Calculated properties

crawfordite (Na3Sr(CO3)(PO4))
functional: r²SCAN
ΔEf: -2.40 eV/atom